Simulation summary

| formula | system | functional | remark | isotropic hyperfine parameter a for ²⁷Al [MHz] | ²⁷Al anisotropic hyperfine constant b (A∥ = a + 2b) [MHz] |
|---|---|---|---|---|---|
| w-AlN | O substituting for N neighboring Mg substituting for Al, charge +1, spin 1/2, about Cs symmetry, nucleus: Al with 4 N at 1.89 Å, 2.89 Å from the atom with the most spin | PBEsol on HSE06 geometries | rough, as it's sensitive to the k-mesh; the isotropic part lacks core polarization | 2.25 | 0.27 |